{"compound": "GeIrMnMo", "space_group": "F4̄3m", "method": "r²SCAN", "remark": "doubtful", "ΘD (elastic) [K]": 387.7}
{"compound": "SrPtH4", "space_group": "Immm", "system": "+1.12% shear strain between [001] and [100]", "method": "HSE06", "computed bandgap energy [eV]": 2.48}
{"compound": "TiAl7", "space_group": "Fm-3m", "system": "-1% biaxial strain in the (001) plane", "method": "EAM (force field)", "strain energy per atom [meV per atom]": 1.487, "mean in-plane stress (negative in compression) [GPa]": -1.471}
{"compound": "Ti₂W₅", "space_group": "C2/m", "method": "PBEsol", "density of states within about 0.2 eV of the Fermi energy [states/eV per atom]": 0.791}
{"compound": "CuSn2As3", "space_group": "Cc", "system": "+1.5% shear strain between [100] and [010]", "method": "SOGGA11", "strain energy per atom [meV per atom]": 0.457, "τ_shear [GPa]": 0.379}
{"compound": "CsLiS₂Zn", "space_group": "I4̄m2", "method": "HSE06", "computed bandgap energy [eV]": 3.72}
{"compound": "CrInO₄", "space_group": "P3̄m1", "system": "fixed MoInO₄ cell", "method": "r²SCAN", "computed minimum direct energy gap [eV]": 2.342}
{"compound": "AuCs₅O₂Se", "space_group": "P4/mmm", "method": "MACE-MPA-0 (machine-learned potential)", "E_f [eV atom⁻¹]": -1.08}
{"compound": "C₁₈H₁₂Br₄", "space_group": "P1̄", "system": "pressure: 6 GPa", "method": "HSE06+D3(BJ)", "computed bandgap energy [eV]": 1.78}
{"compound": "Bi₂Se₂Te", "space_group": "R3m", "method": "rVV10", "Voigt–Reuss–Hill shear modulus [GPa]": 21.02, "Hill-averaged Young's modulus [GPa]": 53.07, "relative total energy (Pm phase taken as zero) [meV per atom]": -29.22, "Poisson's ratio (Voigt–Reuss–Hill average)": 0.262}
{"compound": "Ge₂NbNi₃", "space_group": "P6₃/mmc", "method": "LDA", "density of states within about 0.4 eV of the Fermi energy [states/eV per atom]": 0.658}
{"compound": "AgGaZr", "space_group": "P6₃/mmc", "method": "revTPSS", "remark": "doubtful: it includes the strain energy of another functional's geometry", "E_f [eV atom⁻¹]": -0.37}
{"compound": "Al₈Mo₂W", "space_group": "C2/m", "method": "AM05", "density of states within about 0.4 eV of the Fermi energy [states/eV per atom]": 0.199}
{"compound": "Au₈Fe₃", "space_group": "C2/m", "system": "alternating spin-up and spin-down (010) planes", "method": "r²SCAN", "volume per atom [Å^3/atom]": 16.4}
{"compound": "Co₂Ga₅Sr", "space_group": "Immm", "method": "r²SCAN", "ΘD (elastic) [K]": 323.7}
{"compound": "HfZr2Ti2O10", "space_group": "R3m", "system": "at 15 GPa", "method": "SevenNet-0 (machine-learned potential)", "volume per atom [Å^3/atom]": 9.9}